Calculated properties

With r²SCAN+rVV10, we obtain for a short-circuited IrO2(100)/Hf0.5Zr0.5O2(001)/IrO2(100) capacitor with a polar Pca2_1 film and O-terminated electrodes (8 cation planes thick, ordered alloy, rutile IrO2 strained to fit the film, abrupt single-domain model, polarization counted from cubic fluorite, with 1/2 N added for each outermost cation at its top interface, polarized toward the top interface, at the interface that the polarization points toward) (remark: not checked against measurements; the film reconstructed here) a N(film)–O(electrode) contacts per unit interface area of 1.3 per nm², a minimum d(N–O) across the interface (film N, electrode O) of 1.47 angstrom, an average N(film)–O(electrode) contact distance of 1.47 angstrom, a N(film)–Ir(electrode) contacts per unit interface area of 1.3 per nm², a minimum d(N–Ir) across the interface (film N, electrode Ir) of 1.81 angstrom and an average N(film)–Ir(electrode) contact distance of 1.81 angstrom.